crystal & space group & system & method & remark & result \\
\hline
LaCrO3 & Pm-3m & (2 1 0) face, top layer half a layer of LaO, then CrO2 & r²SCAN+U & - & E_CBM − ESS (lowest unoccupied surface state) 0.86 eV; isotropic surface stress f (tensile positive) 0.2 N/m \\
3C-SiC & F-43m & Cu_Si center & HSE06 hybrid DFT & - & PL FWHM (300 K, hole capture, initial charge -1) 0.35 eV \\
K3HSe2O8 & C2/c & (0 0 1) face, top layer half a layer of K, then K and 2 O, from the bulk band edges & HSE06 hybrid DFT & - & electron affinity 1.18 eV \\
B2 RuAl & Pm-3m & isolated S solute atom & r2SCAN meta-GGA & it replaces Al & ΔH_sol at saturation 0.98 eV; solute relaxation volume -2.1 Å³ per solute atom \\
Cu2In2SeS3 & C2 & Se on S's site, site 4c at 0.25 0.74 0.72, in the growth that favours it most & r²SCAN with HSE06 band edges & - & E_f(q = 0, EF = E_VBM) 0.03 eV \\
La6Ir3Au2 & C2/m & (0 0 1) face, top layer half a layer of Au, then 3 La & r2SCAN meta-GGA & - & Au surface-atom displacement along the outward normal, referenced to the slab center -0.04 Å \\
Bi4In2S9 & P-3c1 & (0001) face, top layer Bi, then 3 S and In & r²SCAN+rVV10 & - & Bi surface-atom displacement along the outward normal, referenced to the slab center -0.31 Å \\
BaCuS3 & P21 & (1 0 0) face, top layer S, then Ba & r²SCAN+rVV10 & - & surface energy 0.57 J/m2 \\